Simulation summary

| compound | symmetry | system | method | remark | result |
|---|---|---|---|---|---|
| unmodified (-111) face of monoclinic-phase ZrO2 | - | reaction Zr* + WF6(g) → [1 W in Zr's place, with 2 F adsorbed]* + ZrF4(g) at a top Zr atom (originally bonded to 6 O), A = 1.33 nm² per surface cell | HSE06-D3(BJ)//r2SCAN+rVV10 | not checked against measurements | energy change of the conversion reaction -1.79 eV |
| the reaction Ru(CH3C(CH2)CH3)Cl3* → RuCl3* + CH3C(CH2)CH3* on Al-terminated RuAl(100) | - | - | harmonic transition-state theory on r2SCAN+rVV10//rev-vdW-DF2 | the same calculation in rev-vdW-DF2 missed its lab check on barriers; a bond is so stretched that an adsorbate may be little more than its pieces; only an estimate, as no saddle converged | log10 of the site-normalized backward rate constant in s⁻¹ at unit coverages, 300 °C 11.7 |
| gas-phase dissociation ZnCl2(NMe3)⁺ (in loosely held pieces) → ZnCl(NMe3) + Cl⁺ | - | - | ωB97M-V//ωB97X-D3(BJ) | not checked against measurements | dissociation energy at 0 K 9.20 eV |
| bare Co(0001) | - | reaction CoCp2 → C10H9Co* + H* (by C-H scission; CoCp2 = bis(cyclopentadienyl)cobalt) at a full inhibitor layer of aniline (bound by aniline → C6H6N* + ½ H2; 2.0 per nm²), less one molecule per cell,, 1.47 nm² cell, gas at 10 Pa | transition-state theory on rev-vdW-DF2//r2SCAN+rVV10 | not checked against measurements; an unconfirmed saddle; with estimated vibrations | log10 of the surface reaction rate constant relative to the adsorbed state, k in s⁻¹, T = 250 °C 10.1 |
| bare Mo(110) | - | Pt atom (in C8H13Pt; bonded to 3 C, and to 3 Mo of the surface) of the adsorbed product of the step Pt(MeCp)Me3 → Pt(MeCp)Me2* + Me*, coverage 0.89 per nm² | PBEsol ΔSCF on r2SCAN+rVV10 geometries | not checked against measurements; the product may have lower forms; less sure for a transition metal in a compound | core-level Pt 4f7/2 binding-energy shift (relative to Pt bonded to 8 C in gaseous Pt(MeCp)Me3, after adding the adsorbate-free surface's work function) -1.94 eV |
| gaseous NbOF2 | - | name: difluorooxoniobium | binary-encounter-Bethe (BEB) theory on Hartree-Fock orbitals with an ωB97M-V threshold | not checked against measurements; Hartree-Fock's electronic state may differ from DFT's | total electron-impact ionization cross section at the peak 6.90 Å²; electron energy at which the ionization cross section peaks 106 eV |
| AlN(10-10) fully covered with Al-OH and N-H groups (one OH per top Al, one H per top N) | - | Cl atom (in Cl3Hf; bonded to Hf; one of 3 alike) of the adsorbed product of the step O-H* + HfCl4 → O-HfCl3* + HCl, θ = 1.08 nm⁻² | r2SCAN ΔSCF on r2SCAN+rVV10 geometries | not checked against measurements; the surface is metastable, as it has a lower form; the product may have lower forms | chemical shift ΔEb of the chlorine 2p3/2 binding energy relative to chlorine bonded to hafnium in HfCl4 vapour -2.64 eV; Cl 2p3/2 BE shift, initial-state part (reference: Cl bonded to Hf in gas-phase HfCl4) -1.71 eV; Cl 2p3/2 final-state shift (screening part only) vs. Hf-bonded Cl in HfCl4(g) -0.93 eV |
| substrate-free HfO2 film with a thickness of 16 cation layers, cut parallel to the (101) plane of the polar Pca21 crystal | - | polar axis along c, clean surfaces, labeled by the as-cut polarization | PBEsol on r2SCAN+rVV10 geometries | not checked against measurements; the film left that phase as it relaxed, and what it became depends on the search; the phase may yet survive in DFT; a lower form may have been missed | surface excess energy per unit area relative to the parent crystal, averaged over both sides 2.052 J/m^2; energy with respect to the bulk monoclinic (P21/c) phase 351.4 meV per cation; vacuum level of the positively polarized surface relative to the negatively polarized surface -0.22 eV |
| zirconium(IV) carbide | Fm-3m, No. 225 | Ru_Zr defect | RPBE on r2SCAN geometries | not checked against measurements | dissolution energy of Ru with elemental bulk Ru and Zr as reference states 4.07 eV |
| elemental ruthenium | P6_3/mmc, No. 194 | freestanding 0.41 nm (11-20) film, at 300 K, for charge transport in the [1-100] direction in a slab of 3 atomic planes | RPBE on rescaled r2SCAN geometries | not checked against measurements; functionals differ widely on its moments | Sharvin conductance per unit width with EF shifted by -0.2 eV 3.22 G₀/nm; Sharvin conductance per unit width with EF shifted by -0.1 eV 4.25 G₀/nm; Sharvin conductance per unit width with EF shifted by +0.1 eV 6.82 G₀/nm; Sharvin conductance per unit width with EF shifted by +0.2 eV 7.47 G₀/nm |
| an O vacancy near the interface of SiO2 on Si3N4 | - | 2.6 Å into the amorphous SiO2 from interface 2, at a site bonded to 2 Si | HISS | one site in one model; not converged with the cell's size; the same calculation in HSE06 missed its lab check | Et − Ev (+2/0), a-Si3N4 1.12 eV |
| anatase titanium(IV) oxide | - | Er_Ti defect, μi = μi(pure element) for every species | r2SCAN with HSE06 band edges | the guest's 4f shell is frozen; not checked against measurements | formation energy with the Fermi level at midgap 1.49 eV; defect charge state q (EF at midgap) -1 e |
| carborundum | F-43m, No. 216 | perfect dislocation of pure screw character, Burgers vector 1/2⟨110⟩, line along ⟨110⟩, core structure: shuffle set, in the middle of a six-membered ring, dipole array with cores 15 Å apart | DFT (r2SCAN) | this method missed its lab check; the lowest core is split in two, so its energy depends on the cell | dislocation core energy difference from the r2SCAN lowest-energy core reconstruction 0.234 eV/Å |
| [Co(C5H8NO2)(H2O)4]⁺(aq) | - | octahedral, quartet, ligand bound by 1 amine N and 1 carboxyl O; ligand, in any protonation state: L-prolinate | ωB97M-V/SMD//B3LYP-D4 with 12 explicit outer waters | - | total IAO charge on the outer water molecules 0.21 e |
| ClF3 on CH3-passivated amorphous SiO2 with 4.1 Si-bound CH3 groups per square nanometre | - | coverage 0.69 per nm², reacted: split into FCl (unbound), CH3F (with CH3 from the surface, unbound) and F (on Si), 2 Cl-F bonds opened | rev-vdW-DF2//r2SCAN+rVV10 | not checked against measurements; one small patch, and a learned potential made the glass; other products may be lower | adsorption energy with surface reaction, referenced to the gas-phase molecule (exothermic negative) -5.62 eV |
| solid Ga(dmap)2Cl | - | molecular crystal, space group P-1, 2 formula units per primitive cell | PBE0-D4//rev-vdW-DF2 | the same calculation in rev-vdW-DF2 missed its lab check on differences between like compounds | energy of sublimation in the static-lattice approximation 102.8 kJ/mol; heat of sublimation at 298 K 98.3 kJ/mol; D4 dispersion contribution to the static sublimation energy 102.9 kJ/mol |